DFT results

We ran PET-OMat-S (machine-learned potential) on W2CoRuCu3Ni (C2/m, #12) and found that its Debye temperature ΘD from the average sound velocity is 313.1 K.
When YCoSi (P4/nmm) is calculated with PET-OMat-S (machine-learned potential), the formation energy is -0.8 eV/atom.
We ran PBEsol on Sc substituting for Hf (Sc_Hf) in HfRu3C (Pm-3m, #221) (substituted fraction x = 1/8) and found that its DOS near EF (about ±0.4 eV) is 0.330 states/eV per atom.
When RhCo2Ni (I4/mmm, #139) is calculated with SevenNet-l3i5 (machine-learned potential), the V/N is 12 Å³/atom.
We ran r2SCAN+SOC on Y2Pd5SiGe (P4mm, #99) and found that its formation energy is -0.9 eV/atom.
When Sb substituting for P (Sb_P) (site 3 of 3) in Ga3Al2P5 (C2, #5) (substituted fraction x = 1/15) is calculated with HSE06, the calculated widest DOS gap near the Fermi level EF is 2.156 eV and the calculated HOMO-LUMO gap is 2.156 eV.
When Pt5Ag (Cmmm, #65) is calculated with EAM (force field), the V/N is 15 Å³/atom.
When Ba2AuP(110) surface (Fm-3m, #225) (16.5 Å thick) is calculated with r2SCAN+D3(BJ)-ATM+SOC, the conduction band minimum below the vacuum level is 2.3 eV.
We ran r2SCAN on Zr2Pd2Au (Cmcm, #63) and found that its DOS near EF (about ±0.2 eV) is 0.600 states/eV per atom.
When Sc substituting for Pd (Sc_Pd) (site 1 of 2) in D022 NbPd3 (substituted fraction x = 1/27) is calculated with PET-OMat-S (machine-learned potential), the ΔE_sub is 0.3 eV.
When Mg substituting for Cu (Mg_Cu) in TlCuHfSe3 (Cmcm, #63) (substituted fraction x = 1/6) is calculated with HSE06, the calculated widest DOS gap near the Fermi level EF is 1.445 eV and the calculated HOMO-LUMO gap is 0.000 eV.
We ran r2SCAN on Ce substituting for Zr (Ce_Zr) in zircon (ZrSiO4) (substituted fraction x = 1/6) and found that its unit cell dimension a is 6.687 Å, its cell parameter along the c axis is 6.025 Å, its average of the 8 shortest interatomic distances from the doping site is 2.306 Å and its volume change per atom is 2.552 %.
We ran PBEsol on a neutral vacancy on the Ni sublattice (V_Ni) (site 1 of 2) in CoNi2CuAl4 (P4mm, #99) (32-atom simulation cell) and found that its DOS near EF (about ±0.4 eV) is 0.382 states/eV per atom, its degree of spin polarisation around EF is 4.40 %, its total spin moment ms of the cell is 1.469 μ_B and its maximum site-projected spin moment is 0.444 μ_B.
When Nb substituting for Ta (Nb_Ta) in tantalum dioxyfluoride (TaO2F) (Imma, #74) (substituted fraction x = 1/8) is calculated with r2SCAN, the unit cell dimension a is 5.619 Å, the cell parameter along the b axis is 7.663 Å, the cell parameter along the c axis is 5.639 Å, the average of the 6 shortest interatomic distances from the doping site is 1.983 Å and the volume change per atom is 0.070 %.
We ran r2SCAN on Ba2NiO4 (I4/mmm) and found that its DOS near EF (about ±0.2 eV) is 0.927 states/eV per atom.
We ran PBEsol+DMFT on tialite (aluminium titanate) and found that its maximum dynamically screened moment of a d shell in the paramagnetic state is 0.021 μ_B and its largest equal-time local magnetic moment of any d shell is 1.173 μ_B.
We ran PBEsol on a neutral vacancy on the F sublattice (V_F) (site 1 of 2) in Nb2F5 (Im-3m, #229) (42-atom supercell, Nb-rich conditions) and found that its formation enthalpy is 1.2 eV.
When Ta3W2C5 (Immm, #71) is calculated with r2SCAN, the DOS near EF (about ±0.2 eV) is 0.357 states/eV per atom.
When a neutral vacancy on the La sublattice (V_La) in LaSc2Zn (P4/mmm, #123) (32-atom supercell, referenced to the pure elements) is calculated with HSE06 (remark: doubtful: it includes the strain energy of another functional's geometry), the formation enthalpy is 1.6 eV.
We ran vdW-DF2 on Ag substituting for Nb (Ag_Nb) in layered lithium niobite (substituted fraction x = 1/8) (remark: doubtful: it includes the strain energy of another functional's geometry) and found that its ΔE_sub is 6.1 eV.
We ran PET-OMAD-S (machine-learned potential) on BaMg2Ag4Zn(11-20) surface (R-3m, #166) (4.6 Å thick) and found that its surface energy per unit area is 0.7 J/m^2.
We ran PBEsol on Bi substituting for P (Bi_P) in ordered chalcopyrite zinc tin phosphide (substituted fraction x = 1/16) and found that its calculated widest DOS gap near the Fermi level EF is 0.401 eV and its calculated HOMO-LUMO gap is 0.401 eV. Experimentally, undoped ZnSnP2 (I-42d) has a band gap of 1.66 eV.
When TaW2Mo (Imm2, #44) is calculated with r2SCAN+SOC, the formation energy is -0.1 eV/atom.
When Ba substituting for K (Ba_K) (site 1 of 2) in K2ScTlCl6 (R3, #146) (substituted fraction x = 1/8) is calculated with HSE06 (remark: doubtful: it includes the strain energy of another functional's geometry), the ΔE_sub is 0.0 eV.